Calculated properties

Within DFT (r2SCAN), Sr5O(PO4)3 (P63/m) (at 300 K) is found to have a phononic part of the thermal conductivity of 1.2 W/(m K), an isotopically pure lattice thermal conductivity of 1.2 W/(m K), a lattice thermal conductivity at a grain size of 100 nm of 1.1 W/(m K), a lattice component of thermal diffusivity of 0.59 mm²/s and a specific-heat-weighted anharmonic phonon linewidth in percent of frequency of 5.1.
SrN (strontium mononitride) (C2/m, No. 12) (at 300 K) was studied in DFT (r2SCAN), where its lattice thermal conductivity (κl) along [100] equals 2.7 W/(m K).
Sr4Zr3TiO12 (P-1, No. 2) (at 300 K) was studied in DFT (r2SCAN), where its lattice thermal conductivity (κl) along [100] equals 2.1 W/(m K), its LTC along the b-axis equals 2.0 W/(m K) and its LTC along the c-axis equals 2.2 W/(m K).
Within DFT (r2SCAN), Ba2PtH6 (Cmce) (at 300 K) is found to have a lattice thermal conductivity (κl) along [100] of 2.3 W/(m K).
Within r2SCAN+rVV10, GeOSe (P21/c, No. 14) (at 300 K) is found to have a phononic part of the thermal conductivity of 2.3 W/(m K), an isotopically pure lattice thermal conductivity of 2.4 W/(m K), a lattice thermal conductivity at a grain size of 100 nm of 2.1 W/(m K), a lattice component of thermal diffusivity of 1.5 mm²/s and a specific-heat-weighted anharmonic phonon linewidth in percent of frequency of 2.2.
Within r2SCAN+U, BaCo(SO4)2 (P-1) (at 300 K) is found to have a lattice thermal conductivity (κl) along [100] of 1.5 W/(m K), a LTC along the b-axis of 1.5 W/(m K) and a LTC along the c-axis of 1.2 W/(m K).
C2H13B11KNO (C2/m) (at 300 K) was studied in r2SCAN+rVV10, where its lattice thermal conductivity (κl) along [100] equals 0.52 W/(m K), its LTC along the b-axis equals 0.43 W/(m K) and its LTC along the c-axis equals 0.61 W/(m K).
Within DFT (r2SCAN), NASICON-type calcium zirconium phosphate (at 300 K) is found to have a LTC along the c-axis of 1.3 W/(m K).
Within DFT (r2SCAN), RbGaCr2O8 (C2/m, No. 12) (at 300 K) is found to have a phononic part of the thermal conductivity of 1.4 W/(m K), an isotopically pure lattice thermal conductivity of 1.4 W/(m K), a lattice thermal conductivity at a grain size of 100 nm of 1.3 W/(m K), a lattice component of thermal diffusivity of 0.73 mm²/s and a specific-heat-weighted anharmonic phonon linewidth in percent of frequency of 3.6.
β-oxovanadium(IV) sulfate (Pnma, No. 62) (at 300 K) was studied in r2SCAN+U, where its phononic part of the thermal conductivity equals 4.4 W/(m K), its isotopically pure lattice thermal conductivity equals 4.4 W/(m K), its lattice thermal conductivity at a grain size of 100 nm equals 3.5 W/(m K), its lattice component of thermal diffusivity equals 1.9 mm²/s and its specific-heat-weighted anharmonic phonon linewidth in percent of frequency equals 2.2.
Cs3B6H12Se4Br (P63mc, No. 186) (at 300 K) was studied in DFT (r2SCAN), where its lattice thermal conductivity (κl) along [100] equals 0.35 W/(m K), its LTC along the b-axis equals 0.35 W/(m K) and its LTC along the c-axis equals 0.51 W/(m K).
huntite (CaMg3(CO3)4) (at 300 K) was studied in DFT (r2SCAN), where its lattice thermal conductivity (κl) along [100] equals 4.0 W/(m K), its LTC along the b-axis equals 4.0 W/(m K) and its LTC along the c-axis equals 5.2 W/(m K).
Within r2SCAN+U, NiCr3(SO4)6 (R3, No. 146) (at 300 K) is found to have a phononic part of the thermal conductivity of 1.6 W/(m K), an isotopically pure lattice thermal conductivity of 1.6 W/(m K), a lattice thermal conductivity at a grain size of 100 nm of 1.4 W/(m K), a lattice component of thermal diffusivity of 0.73 mm²/s and a specific-heat-weighted anharmonic phonon linewidth in percent of frequency of 2.5.
Zr(SeO3)2 (P21/c) (at 300 K) was studied in DFT (r2SCAN), where its lattice thermal conductivity (κl) along [100] equals 1.8 W/(m K), its LTC along the b-axis equals 1.4 W/(m K) and its LTC along the c-axis equals 1.1 W/(m K).
Within DFT (r2SCAN), BaGa2SiO6 (C2/c, No. 15) (at 300 K) is found to have a lattice thermal conductivity (κl) along [100] of 1.8 W/(m K), a LTC along the b-axis of 0.98 W/(m K) and a LTC along the c-axis of 2.8 W/(m K).
Within DFT (r2SCAN), BaH2SiP4O14 (P-1, No. 2) (at 600 K) is found to have a lattice thermal conductivity (κl) along [100] of 2.6 W/(m K).